DFT results

RuZn3 (I4/mmm) by GAM => electronic DOS in a window of about ±0.4 eV centered on the Fermi energy 0.462 states/eV per atom
Bi2Sb3GaTe9 (Cm), 2D slab, 2 layers by r2SCAN+D3(BJ) => cleavage energy 0.33 J/m2
IrCuAl6 (P4/mmm), neutral vacant iridium site, 32-atom cell by DFT-r2SCAN => electronic DOS in a window of about ±0.4 eV centered on the Fermi energy 0.346 states/eV per atom
InGaPAs (P2) by r2SCAN+D4 => calculated maximum gap around the Fermi energy 0.871 eV, calculated E_gap (HOMO-LUMO) 0.871 eV